Computed values

organosilicate glass (SiCOH) with CH2 as a quarter of its bridges (modelled as Si32C16O48H32), reaction Si-O + HF → Si-F + H-O of one molecule with one Si-O bond, at one 1.63 Å bond picked as typical, with the attacked Si bonded to 4 O, and the leaving O to 2 Si at an angle of 128° to the bond, before the molecule comes by r2SCAN+rVV10 (remark: the glass is a bond-switching model) → Bader atomic charge Q of the attacked silicon centre 3.26 e, Bader charge on the leaving O atom -1.64 e
otherwise H-covered Si(110), reaction Ge2H6(g) → Ge2H5* + H* (dissociative adsorption) at two bonded surface atoms (bare Si and bare Si), 1.25 nm² cell by r2SCAN+rVV10 (remark: not checked against measurements; other bonds change too; the product isn't quite the equation's) → ΔE_rxn from the separated reactants to the product -1.38 eV
P substituting for S in free-standing monolayer 1T-ZrS2 by r2SCAN+rVV10 (remark: not checked against measurements) → formation energy when neutral (from black P and α-S) 3.04 eV
the reaction TiHBr3* → TiBr3* + H* on Al-terminated Al3Ti(110) by harmonic transition-state theory on RPBE//rev-vdW-DF2 → log10 of the forward rate constant in s⁻¹ at 200 °C 6.9, log10 of the forward rate constant in s⁻¹ at 300 °C 8.1, log10 of the forward rate constant in s⁻¹ at 400 °C 8.9
amorphous CaMgSi2O6 network, reaction Si-O + H2O → Si-OH + H-O of one molecule with one Si-O bond, one representative site: d(Si–O) = 1.59 Å, attacked Si neighbors 4 O, leaving O neighbors 1 Si + 2 Ca, ∠Si–O–X = 129°, 130° from this bond by r2SCAN+rVV10 (remark: not checked against measurements; a learned potential made the glass; other bonds change too; the search is unsure in glasses with a metal) → energy of the pre-reaction complex relative to the gas-phase molecule and the bare glass -0.94 eV
shorted metal-ferroelectric-metal structure of Pca2_1 Hf0.5Zr0.5O2(001) with Mo(110) as top and bottom electrodes, 8 cation planes thick, ordered alloy, bcc Mo strained to fit the film, abrupt single-domain model, polarization counted from cubic fluorite, with 1/2 N added for each outermost cation at its top interface, at the bottom electrode by PBEsol with a finer k-mesh on r2SCAN+rVV10 geometries (remark: the same calculation in r2SCAN+rVV10 missed its lab check; includes any change in the interface's bonding) → n-type Schottky barrier for P away from the electrode relative to P toward it 0.13 eV
the reaction SiH2F2* → SiHF2* + H* on Si-terminated IrSi(011) (axes b < a < c) by optB88-vdW//rev-vdW-DF2 (remark: the same calculation in rev-vdW-DF2 missed its lab check; the path may rise further; only an estimate, as no saddle converged; further bonds break past the saddle) → activation energy (E_a) relative to the adsorbed reactant state 0.12 eV, transition-state energy relative to the gas-phase reactant -0.20 eV
gaseous Mo(C4H6)(CO), name: (butadiene)(carbonyl)molybdenum by B2GP-PLYP-D3(BJ)//ωB97X-D3(BJ) (remark: not checked against measurements) → vertical ionization energy 6.99 eV, electron affinity at the fixed neutral geometry 0.77 eV
hexagonal La2O3(0001) hydroxylated to 10.0 OH/nm², reaction O-H* + AlCl3 → O-AlCl2* + HCl (first ligand exchange), surface cell area 1.20 nm² by RPBE//r2SCAN+rVV10 (remark: not checked against measurements) → E_ads before reaction (negative = bound) -2.07 eV, reaction energy ΔE, separated reactants → separated products -1.65 eV, energy of the adsorbed products relative to the separated reactants, before desorption -1.69 eV, product desorption energy 0.04 eV
Al(CH3CH(CH2)CH3)(EtCp) adsorbed on Al-terminated RuAl(100) by RPBE//rev-vdW-DF2 (remark: the same calculation in rev-vdW-DF2 missed its lab check) → formation energy relative to Al(s), CH4(g) and H2(g) 11.54 eV
a-SiO2 (4.1 OH/nm²), band of the antisymmetric C-H stretch of CH3 bonded to N (the higher in wavenumber of 2 such; one mode per cell) at the reacting site before the step O-H* + O-SiMe2(NMe2)* → (O)2SiMe2* + HNMe2 (earlier: SiMe2(NMe2)2 binds at O-H and loses NMe2 as HNMe2), 1.5 nm² supercell by PBEsol (remark: one small patch, and a learned potential made the glass) → average interatomic distance in the bonds that stretch 1.102 Å
scandium trialuminide (Al3Sc) in #221, neutral aluminum vacancy, rich conditions defined by equilibrium with the elemental solids or by vacancy formation energies falling to zero, other intermetallic or compound phases disregarded by RPBE on r2SCAN geometries (remark: not checked against measurements) → Al-rich formation energy 1.35 eV, Sc-rich formation energy 0.76 eV
W(110)/amorphous Al2O3/W(110) with an excess of 6.2 O atoms nm⁻², O atom (bonded to 2 Al at 1.84 to 1.85 Å and 1 W at 2.17 Å; 3.1 Å from the defect's centre; 2.2 Å into the amorphous Al2O3 from the electrode's outer plane) at Al on W's site (in the electrode's outer plane) in a stack by r2SCAN ΔSCF (remark: atoms' shifts narrowly missed their lab check; one small model of the interface; the stack has a lower, rebuilt form; includes a wider rearrangement of the stack) → O 1s core-level shift relative to the same atom in the defect-free structure -0.20 eV
SnCl4 on the bare p(2×2)-reconstructed Ge(100) surface with buckled dimers, coverage 0.78 per nm², reacted: split into SnCl3 (on Ge) and Cl (on Ge), 1 Sn-Cl bond opened by HSE06-D3//r2SCAN+rVV10 (remark: the same calculation in r2SCAN+rVV10 missed its lab check; other products may be lower) → adsorption energy of the reacted state relative to the gas-phase molecule (negative if exothermic) -3.21 eV
wurtzite AlN in P63mc, Mg on Al's site by HSE06 (remark: not checked against measurements) → emission FWHM at 300 K for electron capture in charge state 0 0.57 eV
LiF(100) surface, reaction Li* + F* + CH3OH(g) → Li(OCH3)* + HF(g) at a top Li atom (originally bonded to 5 F), surface unit cell of 1.18 nm² by ωB97M-V//r2SCAN+rVV10 (remark: not checked against measurements) → reaction energy of the ligand's uptake 1.00 eV
atomic O adsorbed on Pt(111), with a quarter layer of O in fcc hollows (2×2), adsorbate loading of 0.94 per nm² by rev-vdW-DF2 → shortest O-Pt bond length between adsorbate and surface 2.02 Å
gas-phase reaction AsCl3 + H2O → AsCl2(OH) + HCl by transition-state theory on r2SCAN-D4//PBE0-D3(BJ) (remark: not checked against measurements; the barrier from the reactants' complex may be much higher) → log10 of the pseudo-first-order rate constant in s⁻¹ at 100 Pa of co-reactant and 200 °C -2.9, log10 of the pseudo-first-order rate constant in s⁻¹ at 100 Pa of co-reactant and 300 °C -2.0, log10 of the pseudo-first-order rate constant in s⁻¹ at 100 Pa of co-reactant and 400 °C -1.3
CuAl2 in I4/mcm, Au migration by the vacancy mechanism, on Al's site, paired with a vacancy of Al by PBEsol on r2SCAN geometries (remark: not checked against measurements) → vacancy–solute binding energy, positive for attraction 0.18 eV
β-Si3N4(0001) with 6.0 OH and 6.0 NH per nm², reaction C4H12NSi* + H2O → C4H13NOSi + H* at a full inhibitor layer of bis(dimethylamino)dimethylsilane (bound by SiMe2(NMe2)2 + H* → SiC4H12N* + C2H7N; 2.0 per nm²), 1.50 nm² cell, gas at 10 Pa by transition-state theory on r2SCAN+rVV10 (remark: this method missed its lab check on layers' densities and losses; the slab has a lower form) → log10 of the site-normalised net rate (s⁻¹) at 150 °C, parallel reactions not considered -12.5, log10 of the site-normalised net rate (s⁻¹) at 250 °C, parallel reactions not considered -10.2, log10 of the site-normalised net rate (s⁻¹) at 350 °C, parallel reactions not considered -8.7, log10 of the site-normalised net rate (s⁻¹) at 450 °C, parallel reactions not considered -7.6
wz-GaN with a cation-site Gd concentration of 16.7%, zero stress, one Ga40Gd8N48 SQS supercell, coherent switching path through the planar layered-hexagonal structure by HSE06 on r2SCAN+rVV10 geometries (remark: not checked against measurements) → switching barrier E_b 377.6 meV per formula unit
free pair of neutral beryllium and chromium atoms, lowest-energy spin-unrestricted solution found by scalar-relativistic PBE0 (remark: unlike r2SCAN's) → N↑ − N↓ at 0.125 Å separation 2, N↑ − N↓ at 0.15 Å separation 2, N↑ − N↓ at 0.2 Å separation 2, N↑ − N↓ at 0.25 Å separation 2, N↑ − N↓ at 0.3 Å separation 2, N↑ − N↓ at 0.4 Å separation 2
a-InGaZnO (In:Ga:Zn = 1:2:1), O atom (bonded to 2 In and 2 Zn; 2.48 Å from the defect) at interstitial H (charge -1; as H on metal; nearest metals Zn at 1.8 Å, In at 1.9 Å, Zn at 2.8 Å, Ga at 3.0 Å and Zn at 3.2 Å) by LAK on r2SCAN geometries (remark: such values missed their lab check; a learned potential made the glass; usually not the lowest form at this charge; includes a lasting rearrangement of the glass) → electric quadrupole coupling constant C_Q of the O-17 nucleus -1.68 MHz
free-standing θ-Al2O3(001) slab (C2/m) with 6 cation layers, 11.8 × 2.9 × 5.6 Å cell setting, 2×1 lateral supercell, uptake of 2 HCl per 34 Å² of each surface by one-shot HSE06 on r2SCAN+rVV10 orbitals and geometries (remark: not checked against measurements) → E_surf (mean of both faces, relative to the crystal and free HCl at 0 K) 0.02 J/m2, E − E(bulk R-3c corundum + free HCl) at 0 K 49.2 meV per cation, energy of the crystal that it was cut from relative to the bulk α (corundum, R-3c) phase 45.1 meV per cation, energy of adsorption on the initially bare film, per HCl (negative when energetically favoured) -2.484 eV